First-principles data

1. Ge vacancy near the SiO₂/Si₀.₇₅Ge₀.₂₅(001) interface (Si₀.₇₅Ge₀.₂₅ strained to Si), at a depth of 4.7 Å in the Si₀.₇₅Ge₀.₂₅ from interface 2, with 1 Ge + 3 Si as nearest neighbors: HISS (remark: one site in one model; a nearby site is lower; a lower state of another sort isn't counted; the defect moves or rebonds away from this site; not converged with the cell's size; the same calculation in HSE06 missed its lab check) (0/-1) charge transition level above the VBM of Si₀.₇₅Ge₀.₂₅ 0.39 eV